Simulation summary

monoclinic Ru₅Nb₂Ti₃ (110) surface [P2/m], 11.2 Å film; HSE; N(E) within ~0.2 eV of EF: 0.431 states/eV per atom
monoclinic Sn₃NbS₈ [P2/m], two-dimensional structure, 2 layers; HSEsol (remark: doubtful: the cells may differ in a second way, such as a distortion that only some of them made, so their differences needn't come from the stated change); N(E) within ~0.2 eV of EF: 0.134 states/eV per atom
rhombohedral MoNb₃S₇Se [R3m], neutral S vacancy defect (site 4 of 7), 36-atom cell; r2SCAN+SOC; N(E) within ~0.4 eV of EF: 0.493 states/eV per atom
Pt2NiSi4 [R-3m]; WC; N(E) within ~0.2 eV of EF: 0.349 states/eV per atom
tetragonal NiPt₄Co₄ [I4/mmm], Cu substituting for Pt, 1 in 12; GGA-PBEsol; N(E) within ~0.4 eV of EF: 1.070 states/eV per atom; spin polarization around the Fermi energy: -45.70 %; net spin magnetization integrated over the cell: 26.55 μB; maximum site-projected spin moment: 1.876 μB
rhombohedral Na₅H₄F [R3̄m], neutral native Na interstitial, 30-atom cell; r²SCAN (remark: doubtful); calculated largest gap near EF: 3.665 eV
tetragonal Hf₃Sr₃HO₈ [I4/mcm], middle pair; HSE (remark: doubtful); net spin magnetization integrated over the cell: 0.500 μB; maximum site-projected spin moment: 0.041 μB
monoclinic Sn₄Ni₂Co (001) surface [C2/m], 5.0 Å film; HSE (remark: doubtful: it includes the strain energy of another functional's geometry); surface energy: 0.90 J/m^2